Calculated properties

hexagonal ordered MgTe0.5Se0.5 in P-6m2 by hybrid DFT (HSE06) => computed smallest direct gap 2.16 eV
SrFeGe in P21/m by DFT (r2SCAN) => magnetic moment 0.00 μ_B/atom
tetragonal lithium gallium telluride (LiGaTe2) in P4_12_12 by r2SCAN+rVV10 => mass density 4.48 g/cm³, energy above the convex hull of competing phases 54 meV atom⁻¹, cohesive energy (E_coh) 3.08 eV atom⁻¹
Ba3TaVO8 in P-3 by DFT (r2SCAN) => mass density 6.15 g/cm³, energy above the convex hull of competing phases 11 meV atom⁻¹, cohesive energy (E_coh) 6.37 eV atom⁻¹
defect chalcopyrite CdIn2Te4 by rev-vdW-DF2 => E_f -0.33 eV atom⁻¹
orthorhombic manganese cobalt silicide (Mn3CoSi) in Cmcm by r2SCAN+rVV10 => E_f -0.29 eV atom⁻¹
monoclinic strontium iron oxide (Sr9FeO10) in Cm by r2SCAN+U => mass density 4.91 g/cm³, energy above the convex hull of competing phases 53 meV atom⁻¹
trigonal O8 Si3 Ti1 in P3_221 by DFT (r2SCAN) => mean atomic volume 13.9 Å3/atom
monoclinic Co3NiPtCu intermetallic in C2 by DFT (r2SCAN) => mass density 11.59 g/cm³, cohesive energy (E_coh) 4.72 eV atom⁻¹, total density of states (TDOS) at E_F 0.816 per eV per atom
cubic cobalt chromium selenide (CoCr2Se4) in Fd-3m by DFT (r2SCAN) => mass density 5.57 g/cm³, energy above the convex hull of competing phases -29 meV atom⁻¹, cohesive energy (E_coh) 3.83 eV atom⁻¹
SrZnIn in P63/mmc by DFT (r2SCAN) => mass density 5.39 g/cm³, energy above the convex hull of competing phases 30 meV atom⁻¹, cohesive energy (E_coh) 2.31 eV atom⁻¹, total density of states (TDOS) at E_F 0.51 per eV per atom
tetragonal Li2 P1 Rb1 S4 in I-42m by HSEsol => E_f -1.08 eV atom⁻¹
monoclinic potassium zinc vanadium oxide (KZnVO4) in Cc by DFT (r2SCAN) => bulk elastic modulus 35 GPa
orthorhombic Ba4CaCdBi4 intermetallic in I222 by r2SCAN+rVV10 => E_f -1.04 eV atom⁻¹
orthorhombic lithium calcium phosphide (LiCaP7) in Pna2_1 by r2SCANh => E_f -0.48 eV atom⁻¹
monoclinic cesium vanadium telluride (CsVTe2) in C2/c by r2SCAN+rVV10 (remark: the magnetic order is undecided) => magnetic moment 0.50 μ_B/atom
rhombohedral rubidium strontium germanide (Rb2SrGe4) in R3m, temperature: 900, doping: 19 by DFT (r2SCAN) => transport effective mass at an electron density of 10¹⁹ cm⁻³ and 900 K 0.54 m₀, N_v*K* (n-type, 10¹⁹ cm⁻³, 900 K) 3.1, maximum n-type power factor along the best axis at 900 K (τ = 10 fs) 65.8 μW/(cm K²), m*_cond (10¹⁹ holes/cm³, 900 K) 2.07 m₀, Fermi surface complexity factor at a hole concentration of 10¹⁹ cm⁻³ and 900 K 2.1, maximum p-type power factor along the best axis at 900 K (τ = 10 fs) 62.2 μW/(cm K²)
perovskite SrCeO3 by hybrid DFT (HSE06) => computed smallest direct gap 4.22 eV
trigonal cesium thallium fluoride (CsTl2F3) in P-3m1 by hybrid DFT (HSE06) => computed E_gap 4.14 eV
Ca5Pd3Sb2 in R-3m by r2SCAN+rVV10 => E_f -0.81 eV atom⁻¹
Ti5Sn4 in P63/mcm by DFT (r2SCAN) => mean atomic volume 19.0 Å3/atom
hexagonal rubidium lithium chromium oxide (RbLiCrO4) in P6_3 by r2SCAN+rVV10 => modulus of elasticity in shear 16 GPa, Young's modulus E 43 GPa
tetragonal BaTlPb2 intermetallic in P4/mmm by DFT (r2SCAN) => mass density 9.42 g/cm³, energy above the convex hull of competing phases 73 meV atom⁻¹, cohesive energy (E_coh) 2.85 eV atom⁻¹, total density of states (TDOS) at E_F 0.63 per eV per atom
triclinic lanthanum iron oxide (La4Fe3O12) in P-1 by DFT (r2SCAN) => max. atomic moment 3.69 Bohr magnetons, J_s 0.20 T, energy change from FM to the most stable non-FM ordering -62 meV per magnetic atom